Calculated properties

chalcopyrite BeSnAs2 (space group I-42d) was studied in r2SCAN, where its r2SCAN electron-phonon coupling constant λ at a doping of 0.05 holes per atom equals 0.273, its ω_log (r2SCAN, 0.05 holes/atom) equals 25.3 meV, its Tc (anisotropic, r2SCAN, 0.05 holes/atom) equals 0.0 K and its superconducting critical temperature Tc at a hole concentration of 0.05 per atom in r2SCAN equals 0.0 K.
Within r2SCAN, galena (PbS) (space group Fm-3m) is found to have a r2SCAN electron-phonon coupling constant λ at a doping of 0.05 holes per atom of 0.51, an ω_log (r2SCAN, 0.05 holes/atom) of 12.4 meV, a Tc (anisotropic, r2SCAN, 0.05 holes/atom) of 2.1 K and a superconducting critical temperature Tc at a hole concentration of 0.05 per atom in r2SCAN of 1.8 K.